DFT results

formula	space group	case	functional	remark	result
LaAg3Al2	P6/mmm, hexagonal	r2SCAN structure	r2SCAN + Boltzmann transport with a constant relaxation time	this method missed its lab check on Hall coefficients for a constant mean free path	weak-field ordinary Hall coefficient at 295 K with the magnetic field along the a axis 0.063 ×10⁻¹⁰ m³/C; low-field ordinary Hall coefficient RH at 295 K for B ∥ c 5.21 ×10⁻¹⁰ m³/C; directionally averaged low-field Hall coefficient R0 at T = 295 K 1.78 ×10⁻¹⁰ m³/C
AlCl3/cubic TaN(100) adsorption system (bare surface, distorted)	-	coverage 0.65 per nm², intact	rev-vdW-DF2	the thin slab distorts; the surface is metastable, as it has a lower form	minimum Cl-Ta distance between adsorbate Cl and surface Ta 2.64 angstrom
InGaZnO4	P2/m, monoclinic	Sn substituting for In next to a Zn-on-Ga antisite defect, Ga and Zn ordered in rows, charge +1, spin 1/2, on the In site with 6 O at a mean 2.19 Å, about Cs symmetry, nucleus: O with 3 Zn at 1.97 to 1.98 Å and 1 Ga at 2.00 Å, 2.61 Å from the atom with the most spin	r2SCAN on HSE06 geometries	-	CQ(¹⁷O) -2.27 MHz; Voronoi atomic spin population ρ 0.099 electrons
bare W(100)	-	one impact of a neutral 25 eV He atom, incident along the normal, on a line that passes 1.41 Å from W at the top and 1.74 Å from W at the top, slab at 0 K, depths below the host's highest atom, negative above it	r2SCAN molecular dynamics	one trajectory, not a mean	depth coordinate of the projectile at time 12.4 fs 0.64 angstrom; depth coordinate of the projectile at time 13.4 fs 0.82 angstrom; depth coordinate of the projectile at time 21.9 fs 0.68 angstrom; depth coordinate of the projectile at time 29.8 fs -0.88 angstrom; depth coordinate of the projectile at time 34.1 fs -1.85 angstrom; depth coordinate of the projectile at time 40.3 fs -3.33 angstrom